Calculated properties

| formula | space group | system | lab value | method | theoretical bandgap energy [eV] |
|---|---|---|---|---|---|
| 1T-SnSe$_2$ | P$\bar{3}$m1 | +1.5% uniaxial strain along [1-100], other dimensions held | SnSe2 (P-3m1): band gap = 1.03 eV (n-type) | GW (G₀W₀@PBE) | 0.68 |
| SnSi$_7$Ge$_8$ | P$\bar{4}$m2 | at 4 GPa | - | PBE0@PBE | 1.33 |
| Ga$_3$N$_2$As | I$\bar{4}$m2 | -1.5% biaxial strain in the (100) plane | - | SCAN | 0.00 |
| Ba$_2$GeO$_4$ | Pnma | - | - | r²SCAN | 5.00 |